Computed values

According to RPBE on rescaled r²SCAN geometries, an excess bromine atom in a-WSi₂ (in one cell, at the highest saddle of the easiest endless path, with nearby atoms Si 2.40, W 2.48, Si 2.50, Si 2.57, Si 2.72 Å away, without zero-point energy) (remark: not checked against measurements; for H in metallic glasses such barriers are mostly above the measured ones; a learned potential made the glass) has an activation energy of permeation (per atom, from Br2 gas) of 5.21 eV.
According to r2SCAN, an extra C atom in amorphous WN (in one cell, at the highest saddle of the easiest endless path, with nearby atoms N 1.37, W 2.01, W 2.02, W 2.32 Å away, without zero-point energy) (remark: not checked against measurements; a lower path may have been missed; for H in metallic glasses such barriers are mostly above the measured ones; a learned potential made the glass) has an activation energy of permeation (per atom, from diamond) of 3.64 eV.
According to RPBE on rescaled r²SCAN geometries, an excess chlorine atom in a-TiSi (in one cell, at the highest saddle of the easiest endless path, with nearby atoms Ti 2.27, Ti 2.32, Ti 2.34, Ti 2.51, Si 2.60 Å away, without zero-point energy) (remark: not checked against measurements; for H in metallic glasses such barriers are mostly above the measured ones; a learned potential made the glass) has an activation energy of permeation (per atom, from Cl2 gas) of 2.69 eV.
According to PBEsol on rescaled r²SCAN geometries, an extra Br atom in amorphous Ti35Si22N43 (in one cell, at the highest saddle of the easiest endless path, with nearby atoms Ti 2.40, Ti 2.42, Ti 2.44, N 2.57, Ti 2.59, N 2.71, Ti 2.74 Å away, without zero-point energy) (remark: not checked against measurements; a saddle's energy may be too low, if the glass itself settled; for H in metallic glasses such barriers are mostly above the measured ones; a learned potential made the glass) has an activation energy of permeation (per atom, from Br2 gas) of 4.25 eV.
At the PBEsol level, an excess oxygen atom in a-VN (begun with parallel moments, mean over cells, without zero-point energy) (remark: not checked against measurements; leaves out a cell with no converged saddle; for H in metallic glasses such barriers are mostly above the measured ones; a learned potential made the glass) shows an activation energy of permeation (per atom, from triplet O2 gas) of -0.74 eV.
According to PBEsol on rescaled r²SCAN geometries, an extra He atom in amorphous WSi2 (in one cell, at the highest saddle of the easiest endless path, with nearby atoms W 1.81, Si 2.23, W 2.38 Å away, without zero-point energy) (remark: not checked against measurements; for H in metallic glasses such barriers are mostly above the measured ones; a learned potential made the glass) has an activation energy of permeation (per atom, from He gas) of 3.26 eV.
At the PBEsol on rescaled r²SCAN geometries level, an excess oxygen atom in a-Ru₈₀P₂₀ (in one cell, at the highest saddle of the easiest endless path, with nearby atoms Ru 1.98, Ru 1.98, Ru 1.98, Ru 2.02, Ru 2.41 Å away, without zero-point energy) (remark: not checked against measurements; for H in metallic glasses such barriers are mostly above the measured ones; a learned potential made the glass) shows an activation energy of permeation (per atom, from triplet O2 gas) of 0.63 eV and an activation energy of diffusion of 1.51 eV.
At the RPBE on rescaled r²SCAN geometries level, an excess helium atom in a-Ta₃₆Si₁₄N₅₀ (no ZPVE, mean of per-cell values) (remark: not checked against measurements; a cell of the glass isn't fully settled; the settled glass's own saddles weren't calculated, which makes the barrier unsure; for H in metallic glasses such barriers are mostly above the measured ones; a learned potential made the glass) shows an activation energy of permeation (per atom, from He gas) of 3.40 eV.
At the RPBE on rescaled r²SCAN geometries level, an excess boron atom in a-Ti₆₀Ni₄₀ (in one cell, at the highest saddle of the easiest endless path, with nearby atoms Ni 1.90, Ni 1.92, Ti 2.19, Ti 2.31, Ti 2.40, Ti 2.41 Å away, without zero-point energy) (remark: not checked against measurements; a learned potential made the glass) shows an activation energy of permeation (per atom, from α-rhombohedral B) of 0.38 eV.
At the PBEsol on rescaled r²SCAN geometries level, an extra Cl atom in amorphous Ta50Si20N30 (in one cell, at the highest saddle of the easiest endless path, with nearby atoms Ta 2.50, Si 2.54, Ta 2.54, N 2.56, Si 2.60, Ta 2.62, N 2.65 Å away, without zero-point energy) (remark: not checked against measurements; the chain of hops may not join up in DFT; for H in metallic glasses such barriers are mostly above the measured ones; a learned potential made the glass) shows an activation energy of permeation (per atom, from Cl2 gas) of 2.82 eV.
At the RPBE on rescaled r²SCAN geometries level, an excess carbon atom in a-TaC (no ZPVE, mean of per-cell values) (remark: not checked against measurements; a cell of the glass isn't fully settled; the settled glass's own saddles weren't calculated, which makes the barrier unsure; the chain of hops may not join up in DFT; exchange with the host's own atoms wasn't searched, and may be easier; for H in metallic glasses such barriers are mostly above the measured ones; a learned potential made the glass) shows an activation energy of permeation (per atom, from diamond) of 2.66 eV.
At the r2SCAN level, an excess carbon atom in a-Ta₄N (single cell, highest saddle along the lowest-barrier percolating path, neighbours Ta at 2.00, 2.04, 2.08, 2.11 Å, no ZPE) (remark: not checked against measurements; for H in metallic glasses such barriers are mostly above the measured ones; a learned potential made the glass) shows an activation energy of permeation (per atom, from diamond) of 1.04 eV and an activation energy of diffusion of 2.74 eV.
At the PBEsol on rescaled r²SCAN geometries level, an extra O atom in amorphous Zr41Si11N48 (in one cell, at the highest saddle of the easiest endless path, with nearby atoms Zr 2.04, Zr 2.06, Si 2.36 Å away, without zero-point energy) (remark: not checked against measurements; for H in metallic glasses such barriers are mostly above the measured ones; a learned potential made the glass) shows an activation energy of permeation (per atom, from triplet O2 gas) of -2.46 eV.
According to r2SCAN, an excess hydrogen atom in a-W₃₆Si₁₄N₅₀ (no ZPVE, mean of per-cell values) (remark: not checked against measurements; for H in metallic glasses such barriers are mostly above the measured ones; a learned potential made the glass) has an activation energy of permeation (per atom, from H2 gas) of 1.23 eV.
According to r2SCAN, an excess nitrogen atom in a-Ta₇₅Si₂₅ (single cell, highest saddle along the lowest-barrier percolating path, neighbours Ta at 1.96, 1.97, 2.05, 2.08 Å, no ZPE) (remark: not checked against measurements; for H in metallic glasses such barriers are mostly above the measured ones; a learned potential made the glass) has an activation energy of permeation (per atom, from N2 gas) of -0.74 eV and an activation energy of diffusion of 2.36 eV.